First-principles data

With EAM (force field), we obtain for an AuCu(100) slab [Pmmn, No. 59] (4.2 Å film) a surface energy γ of 1.7 J m⁻². With PET-OMat-S (machine-learned potential), we obtain for a Mg₂ZnO₃(001) slab [Immm, No. 71] (9.0 Å film) a surface energy γ of 2.0 J m⁻². With GGA-PBEsol, we obtain for a GeSiO₄(110) slab [C222₁, No. 20] (5.0 Å film) a surface energy γ of 0.6 J m⁻². With AM05, we obtain for the (100) surface of RbMnTe2 [I-4m2] (8.6 Å film) (remark: doubtful: it includes the strain energy of another functional's geometry) a surface energy γ of 0.2 J m⁻². With GGA-PBE, we obtain for a chalcopyrite copper aluminum sulfide(110) slab (5.7 Å film) a surface energy γ of 0.5 J m⁻². Calculations on a Sc₂OSSe(112̄0) slab [P6₃mc, No. 186] (3.6 Å film) with GGA-PBEsol yield a surface energy γ of 0.7 J m⁻². With GGA-PBE, we obtain for the (11-20) surface of ZrMoN2 [P-6m2] (6.0 Å film) a surface energy γ of 1.6 J m⁻². Calculations on a GaAl₂PAs₂(100) slab [Imm2, No. 44] (8.0 Å film) with GGA-PBE yield a surface energy γ of 0.7 J m⁻².